First-principles data

GeSi₁₃ in R3m, +2% biaxial strain parallel to (0001) by PET-OMAD-S (machine-learned potential) → strain-induced change in total energy 9.218 meV/atom, average in-plane normal stress (+ tensile, − compressive) 3.564 GPa